a learned potential, harmonic, on a structure that the potential relaxed and DFT didn't gives Hg$_{7}$Se$_{32}$SnZn$_{24}$ (space group Cm) a lowest zone-center optical phonon frequency (MLIP, imaginary shown as negative) of 8 cm-1, a MLIP highest zone-center phonon frequency without the non-analytical correction of 241 cm-1, a lowest vibrational wavenumber among modes that double the unit cell (machine-learned force field, negative when imaginary) of -8 cm-1, a MLIP minimum phonon frequency ω$_{min}$ (negative if imaginary, otherwise 0) of -8 cm-1 and a MLIP maximum phonon frequency of 251 cm-1.
a learned potential, harmonic, on a structure that the potential relaxed and DFT didn't gives CaZn$_{12}$ (space group I4/mmm) a lowest zone-center optical phonon frequency (MLIP, imaginary shown as negative) of 68 cm-1, a MLIP highest zone-center phonon frequency without the non-analytical correction of 248 cm-1, a lowest vibrational wavenumber among modes that double the unit cell (machine-learned force field, negative when imaginary) of 47 cm-1, a MLIP minimum phonon frequency ω$_{min}$ (negative if imaginary, otherwise 0) of 0 cm-1, a MLIP maximum phonon frequency of 265 cm-1 and an average vibrational frequency calculated with a machine-learned force field of 129 cm-1.
a learned potential, harmonic, on a structure that the potential relaxed and DFT didn't gives Mg$_{16}$MnP$_{16}$Sr$_{7}$ (space group Cm) (element: Mn) a lowest zone-center optical phonon frequency (MLIP, imaginary shown as negative) of 58 cm-1, a MLIP highest zone-center phonon frequency without the non-analytical correction of 374 cm-1, a lowest vibrational wavenumber among modes that double the unit cell (machine-learned force field, negative when imaginary) of 42 cm-1, a MLIP minimum phonon frequency ω$_{min}$ (negative if imaginary, otherwise 0) of 0 cm-1, a MLIP maximum phonon frequency of 390 cm-1 and an average vibrational frequency calculated with a machine-learned force field of 222 cm-1.
a learned potential, harmonic, on a structure that the potential relaxed and DFT didn't predicts that ordered Sr$_{6}$Sn$_{0.75}$Si$_{0.25}$O$_{8}$ (space group Pm-3m) has a lowest zone-center optical phonon frequency (MLIP, imaginary shown as negative) of 75 cm-1, a MLIP highest zone-center phonon frequency without the non-analytical correction of 561 cm-1, a lowest vibrational wavenumber among modes that double the unit cell (machine-learned force field, negative when imaginary) of 51 cm-1, a MLIP minimum phonon frequency ω$_{min}$ (negative if imaginary, otherwise 0) of 0 cm-1, a MLIP maximum phonon frequency of 592 cm-1 and an average vibrational frequency calculated with a machine-learned force field of 269 cm-1.